Y₄CrGa₁₂ [Im3̄m] was studied in DFT-r2SCAN, where its g(EF) equals 0.33 per eV per atom. Within DFT-r2SCAN, AgAl5 [P4/mmm] is found to have a g(EF) of 0.35 per eV per atom.